Calculated properties

With r2SCAN, we obtain for TiPtNiHg [I-4m2] a ΔEf of -0.36 eV atom⁻¹.